Q: What does HSE06 on r2SCAN+rVV10 geometries give for the rock-salt phase of Al₀.₇₅Sc₀.₂₅N containing 6.25 at.% Ca (cation basis) with a compensating N-site vacancy fraction of 2.08% (0 GPa, Al₃₃Sc₁₂Ca₃N₄₇ quasirandom supercell, single configuration) (remark: not checked against measurements)?
A: The ΔEv relative to wurtzite (anion alignment) is 0.92 eV and the ΔCBM vs. wurtzite, anion alignment is -0.66 eV.

Task: estimate the harmonic transition-state theory on RPBE//rev-vdW-DF2 result for TaCl₅(ad) + Al(CH₃CH(CH₂)CH₃)2(ad) → TaCl₄(ad) + Al(CH₃CH(CH₂)CH₃)2Cl(ad) on Al₃Ta(110) (Al-terminated) (remark: a lower minimum lies just before the saddle).
Answer: log₁₀(k1/s⁻¹), forward step, per site with θ = 1 for each adsorbed reactant, T = 200 °C 7.9, log₁₀(k1/s⁻¹), forward step, per site with θ = 1 for each adsorbed reactant, T = 300 °C 8.6 and log₁₀(k1/s⁻¹), forward step, per site with θ = 1 for each adsorbed reactant, T = 400 °C 9.1